DFT results

With DFT-r2SCAN, we obtain for the O_i defect in cubic yttrium sesquioxide (charge +1, C1 symmetry) a bond length O-O (at the defect) of 1.354 Å and a net spin moment of 1 μB.